- dissociative (e,2e) reaction of gas-phase TiOF2 leading to neutral TiF2 and the O⁺ ion: ωB97M-V//ωB97X-D3(BJ) (remark: not checked against measurements) minimum energy thermochemically required for the reaction at 0 K 20.29 eV
- excess Mn atom in non-crystalline SiO2, charge +3, Fermi level at the gap centre, ⟨lowest-energy site⟩ averaged over the simulation cells: r2SCAN+rVV10 on r2SCAN geometries (remark: not checked against measurements; a learned potential made the glass) incorporation energy with respect to bulk Mn 6.38 eV, solution energy with a gas-phase Mn atom as reference 2.92 eV
- 4H-silicon carbide, substitutional Co impurity at the Si site (CoSi), 4H polytype, charge -1, spin 2, on the hexagonal site of Si, about Cs symmetry, nucleus: C with 4 Si at 1.88 to 1.89 Å, 4.77 Å from the atom with the most spin, mean of 2 alike: r2SCAN on HSE06 geometries (remark: the ground state is unsure; in a test radical the isotropic part was over 25% off the all-electron value) ¹³C Fermi contact term a 2.82 MHz, ¹³C anisotropic hyperfine parameter b (A∥ = a + 2b) 0.54 MHz
- CH2NH2* dissociation to CHNH2* + H* on the NiSi(111) surface exposing both Ni and Si: r2SCAN+rVV10//rev-vdW-DF2 (remark: not checked against measurements) ΔE_rxn (species adsorbed separately) -0.30 eV
- beta-Si3N4 (P63/m), Si on N's site next to a vacancy of N, charge -1, spin 1/2, on the N site with 3 Si at a mean 1.74 Å and the N site with 3 Si at a mean 1.74 Å, about C1 symmetry, nucleus: Si with 2 N at 1.77 Å and 2 Si at 2.17 to 2.48 Å, 3.1 Å from the atom with the most spin: r2SCAN on HSE06 geometries (remark: this charge is never the stable one) net spin within the atom's Voronoi cell 0.072 electrons
- Br-covered Ru(0001) at a coverage of 15.9 Br atoms/nm², starting from the clean surface, 0.76 nm² surface cell: r2SCAN+rVV10 (remark: a rebuilt layer, which a real surface needn't reach; from a provisional projection) average Br–Ru ICOHP of added Br bonded to 1 Ru -3.46 eV, mean Br-Ru bond order (ICOBI) for added Br bonded to 1 Ru 0.79
- first intermediate in the aqueous cleavage of the Si-N bond of SiF3-N(SiH3)2 (a cluster model of silicon nitride) by HF with H3PO4, 3 further explicit waters, etchant at 1 mol/L, its parts already together, associative path; at this point: adduct: B3LYP-D4/C-PCM Si–N distance to the leaving group 1.729 Å
- (100) surface of rutile (P42/mnm) TiO2, with water at a chemical potential of -1.0 eV from a free molecule's energy at 0 K, lowest termination found: r2SCAN+rVV10 (remark: not checked against measurements) water coverage 5.5 H2O per nm²
- SrAu2Si2 (No. 139), r2SCAN-optimized geometry: r2SCAN (ρ₀λ)_a, constant mean free path 15.6 ×10⁻¹⁶ Ω m², ρ₀λ product along c (constant mean free path approximation) 12.2 ×10⁻¹⁶ Ω m², product of bulk resistivity and electron mean free path ρ_0λ (constant λ, conductivity averaged over directions) 14.2 ×10⁻¹⁶ Ω m²
- hydrogen interstitial close to the amorphous ZrO2/amorphous SiO2 interface, distance to interface 1 = 4.6 Å, in a-ZrO2, CN(O) = 1 at q = +1, CN(Zr) = 3 at q = -1: HSE06 (remark: one site in one model; shallow levels aren't counted; its depth differs with its charge) q(E_F = E_VBM), a-ZrO2 1 e, thermodynamically stable charge state for E_F at the a-ZrO2 CBM -1 e
- amorphous In-Ga-Zn oxide (In:Ga:Zn = 2:1:2), Zn atom (bonded to 4 O; 3.72 Å from the defect) at an O vacancy (charge +2; the missing O was bonded to 3 In; nearest metals In at 2.2 Å, In at 2.9 Å, In at 3.0 Å, Zn at 3.1 Å and Ga at 3.6 Å): LAK on r2SCAN geometries (remark: such values missed their lab check; a learned potential made the glass) QCC C_Q for Zn-67 -31.0 MHz
- amorphous InGaZnO4 with a surface OH density of 6.9 nm⁻², surface O atom (bonded to H and Zn, and to Si of the adsorbate; donating an H bond to Cl; 0.4 Å above the adsorbate-free surface's top heavy atom) beside reacted SiMe3Cl (split into C3H9Si (on O) and Cl (on In)), surface concentration Γ = 0.86 nm⁻²: r2SCAN on r2SCAN+rVV10 geometries (remark: one small patch, and a learned potential made the glass; the surface is metastable, as it has a lower form; other products may be lower) ground-state Bader charge of O -1.49 e, q_Bader(O) with the core hole (hole charge included) -0.93 e
- the reaction Mo((CH3)3CNH2)((CH3)3CN)(NH2)* → Mo((CH3)3CN)(NH2)* + (CH3)3CNH2* on Mo/N-terminated β-Mo2N(001): harmonic transition-state theory on RPBE//rev-vdW-DF2 (remark: the saddle is mainly another motion than the bond's breaking) log₁₀ of the forward rate constant k_f (s⁻¹) at 200 °C 10.1, log₁₀ of the forward rate constant k_f (s⁻¹) at 300 °C 10.8, log₁₀ of the forward rate constant k_f (s⁻¹) at 400 °C 11.4
- excess Sn atom in non-crystalline TiN, atom relaxed after insertion at the largest voids, unweighted mean over sites: PBEsol on r2SCAN geometries (remark: not checked against measurements; a learned potential made the glass; the glass settled further at some sites) incorporation energy with respect to bulk Sn 1.02 eV
- alumina, O primary knock-on atom (PKA), corundum structure, PKA coordinated by 4 Al, 190-atom supercell at 0 K, recoil direction [-0.77 -0.23 1 0.05], 53° from the direction to a bonded neighbor, impact parameter 0.6 Å with the O atom 2.5 Å ahead, single trajectory, PKA energy 24.8 eV: RPBE on r2SCAN geometries (remark: not checked against measurements) trajectory maximum of E_pot − E_pot(perfect crystal) 19.57 eV
- a single Ir adatom on bare TiN(111), ending in Ti, unreacted with the surface: r2SCAN+rVV10 (remark: this method missed its lab check; the program warned about an electronic state; the slab's magnetism may be an artefact) single-atom adsorption strength relative to the gas-phase atom (higher = more strongly bound) 7.86 eV
- hydrogen-terminated Ge(110) surface, reaction H* + H* → H2(g) (recombinative desorption) at two top atoms that surface each other across a trough (Ge-H and Ge-H), 1.36 nm² surface cell: RPBE//r2SCAN+rVV10 (remark: r2SCAN+rVV10 missed its lab check on barriers) E_act 1.50 eV, barrier for the back reaction of the adsorbed products 0.23 eV
- an isolated pair of neutral Li and Be atoms, lowest electronic state found, classical scattering by the repulsive part of the potential, by centre-of-mass energy: scalar-relativistic LDA (remark: not checked against measurements) σ_MT(E = 100 eV) 0.680 Å², σ_MT(E = 300 eV) 0.266 Å², σ_MT(E = 1000 eV) 0.0687 Å²
- bare Cu(111) versus amorphous Al2O3 with 7.2 OH per nm², initial uptake of HfCl4 after the inhibitor pyridine (100 Pa; a layer with a one-molecule gap in each cell wherever it stays), precursor at 10 Pa: transition-state theory on rev-vdW-DF2//r2SCAN+rVV10 (no better than guessing on published processes) (remark: this method missed its lab check on sticking probabilities; first steps on ideal surfaces, not a film's selectivity; one patch of a glass that a learned potential made; the limits are for a further step that takes 1 s or no time; the slab has a lower form; this approach missed its lab check on selectivity; uptake on Al2O3 may be too high; uptake on Cu(111) is rough) lower bound on log10 of the ratio of uptake rates, Cu(111) to Al2O3, at 150 °C -8.8, lower bound on log10 of the ratio of uptake rates, Cu(111) to Al2O3, at 250 °C -10.2, lower bound on log10 of the ratio of uptake rates, Cu(111) to Al2O3, at 350 °C -11.1, upper bound for the uptake rate on Cu(111) relative to that on Al2O3, as log10, at 150 °C 0.0, upper bound for the uptake rate on Cu(111) relative to that on Al2O3, as log10, at 250 °C 0.0, upper bound for the uptake rate on Cu(111) relative to that on Al2O3, as log10, at 350 °C -0.1
- VN(111)/Pca2_1-ZrO2(111)/VN(111) junction in short circuit with N termination of both electrodes, single-domain slab with 6 cation planes, rock-salt-structured VN strained to match it, abrupt contacts, P = 0 for cubic fluorite: RPBE on r2SCAN+rVV10 geometries (remark: the same calculation in r2SCAN+rVV10 missed its lab check; the electrode is strained by up to 6.5%; an electrode reconstructed; includes any change in the interface's bonding) electron barrier change ΔΦ_n upon polarization switching (away from the electrode minus toward it) -0.35 eV
- CH3CN adsorbed on Ir(111): detailed balance with unit sticking on r2SCAN+rVV10//rev-vdW-DF2 (remark: the same calculation in rev-vdW-DF2 missed its lab check on binding energies) log10 of the desorption rate constant in s⁻¹ at 200 °C 0.6, log10 of the desorption rate constant in s⁻¹ at 300 °C 3.5, log10 of the desorption rate constant in s⁻¹ at 400 °C 5.5
- LiPt3B (No. 189), r2SCAN-optimized geometry: PBEsol + Boltzmann transport with a constant mean free path (remark: the same calculation in r2SCAN missed its lab check; so anisotropic that a polycrystal's value can lie far from the mean) single-band carrier concentration at 295 K from the absolute value of the mean R_H 24.8 ×10²² cm⁻³, μ_H(295 K) per nm of mean free path 0.195 cm² V⁻¹ s⁻¹
- cleavage of free HOI⁺ into IO and H with the charge retained on the H fragment: ωB97M-V//ωB97X-D3(BJ) (remark: not checked against measurements) dissociation energy (T = 0 K) 7.95 eV
- hydroxylated (-111) surface of monoclinic ZrO2, with 4.5 bridging OH groups per nm², full inhibitor layer of acetylacetone (enol) (bound by Hacac + OH* → C5H7O2* + H2O), grafting density 3.0 molecules/nm², 1.33 nm² simulation cell: optB88-vdW//r2SCAN+rVV10 (remark: r2SCAN+rVV10 missed its lab check on layers' densities and losses) mean per-molecule reaction energy (ΔE) -0.91 eV, ΔE for re-adding the most weakly bound molecule to the layer -0.69 eV